Calculated properties

According to r²SCAN, PaPuVO6 in P-31c has a nearest neighbours (V–O) of 2.00 Å, a nearest neighbours (Pa–O) of 2.18 Å and a nearest neighbours (Pu–O) of 2.29 Å. At the r²SCAN level, yttrium ruthenium rhodium boride (YRu₂RhB) in P4/mmm, #123 shows an absorption of a small sphere in water (400 to 700 nm) of 11 μm²/μm³ and an absorption of a small sphere in water (700 to 1350 nm) of 6.5 μm²/μm³.